At the TASK level, Si substituting for In, with H added, near the a-HfO2/a-In2O3 interface (3.1 Å from interface 1 on the amorphous In2O3 side) (remark: one site in one model; shallow levels aren't counted; includes a wider rearrangement of the stack) shows a preferred charge state for a Fermi level at the valence band top of amorphous In2O3 of 4 e and an equilibrium defect charge in the n-type limit, EF = EC of amorphous In2O3 of 2 e.